Q: What does r2SCAN on HSE06 geometries give for an interstitial osmium atom (Osᵢ) in diamond cubic elemental silicon (charge +1, spin 1/2, about D2d symmetry, nucleus: Si with 4 Si at 2.36 to 2.40 Å and 1 Os at 2.71 Å, 2.71 Å from the atom with the most spin, mean of 4 alike) (remark: sensitive to the k-mesh)?
A: The N↑ − N↓ in the atom's Voronoi cell is 0.000 electrons.